Simulation summary

Calculations on one impact of a neutral 50 eV Ar atom on rearranged form of amorphous Si3N4 with NH2 and NH (incident along the normal, on a line that passes 1.32 Å from N 3.1 Å below the top and 1.86 Å from N 2.8 Å below the top, slab at 0 K) with r²SCAN molecular dynamics (remark: the slab is thin for this impact; one trajectory, not a mean; a learned potential made the glass) yield an Ar projectile depth at deepest penetration (from the topmost host atom, positive downward) of 2.88 Å. With r²SCAN+rVV10, we obtain for the etch step (*Ge)2(*GeCl)SiCl + H(g) → (*Ge)2SiHCl + *GeCl• (H• breaking the Si-Ge dimer bond, from the Si side) on (2×1)-reconstructed Si₀.₅Ge₀.₅(100) surface with each dimer atom terminated by one chlorine atom (initial-state d(Si–Cl) = 2.04 Å, d(Si–Ge) = 2.38, 2.39, 2.46 Å, broken bond 2.46 Å, 1.22 nm² surface cell) (remark: one random arrangement of the alloy) a zero-point vibrational energy (ZPVE) contribution to the reaction energy from isolated reactants to product of 0.21 eV. With rev-vdW-DF2//r²SCAN+rVV10, we obtain for O-covered Au(111) at a coverage of 20.6 O atoms/nm², starting from the clean surface (in-plane supercell area: 0.87 nm2) (remark: a rebuilt layer, which a real surface needn't reach; r2SCAN+rVV10 missed its lab check on level shifts) an electron work function of 6.91 eV and a change in work function from the unmodified surface of 1.47 eV. Calculations on the ligand transfer F* + SiHCl(CH3)2 → Cl* + SiHF(CH3)2, which hands Cl to a top Al atom (originally bonded to 5 F) on α-AlF3(11-20) (1.39 nm² cell) with rev-vdW-DF2//r²SCAN+rVV10 (remark: r2SCAN+rVV10 missed its lab check on barriers; a lower path may exist; a more strongly bound state lies off this path; the ligand ends on another atom) yield an overall energy barrier, desorption included (largest energy rise from any state to any later state) of 0.81 eV.